r²SCAN gives MgCuP in P63/mmc a unit-cell edge length a of 3.900 Å and a c lattice constant of 7.050 Å.
PET-OMat-S+D3(BJ) (machine-learned potential) gives Ba6Au3AsP2 in Immm a B<sub>0</sub> of 39 GPa.
WC predicts that a neutral Sc-on-Hf antisite in Sc3HfCo4 in Pmmm (32-atom cell) has a density of states N(E) averaged over approximately E<sub>F</sub> ± 0.4 eV of 0.574 states/eV per atom, a spin polarization P close to the Fermi level of 16.24 %, a total spin magnetic moment of the cell of 4.654 μB and a maximum atom-resolved spin moment of 0.494 μB.
r²SCAN predicts that Pu<sub>4</sub>As<sub>3</sub>P in No. 221 has a calculated E<sub>gap</sub> of 0.0 eV.
BEEF-vdW predicts that a (100) slab of VW (about 8 Å thick) has a net magnetization of 0.3 Bohr magnetons per atom.
r²SCAN predicts that the neutral S vacancy (site 1 of 2) in α-BaCu<sub>2</sub>S<sub>2</sub> (40-atom cell) has a calculated maximum gap around the Fermi energy of 1.375 eV and a calculated energy of the lowest unoccupied state relative to the highest occupied state of 1.375 eV. As measured, undoped BaCu2S2 (α, Pnma) has a band gap of 2.3 eV.
r²SCAN predicts that a La-for-Lu substitution in lutetium stannate (Lu<sub>2</sub>Sn<sub>2</sub>O<sub>7</sub>) in No. 227 (1 in 8) has a unit-cell edge length a of 10.36 Å, an average nearest-neighbor distance at the 8-coordinate dopant site of 2.511 Å and a relative variation of the volume per atom of 1.612 %.
PBEsol+D3(BJ) gives the (001) facet of MgZnS<sub>2</sub> in No. 62 (13.7 Å film) (remark: doubtful: it includes the strain energy of another functional's geometry) a surface energy σ of 0.9 J m⁻².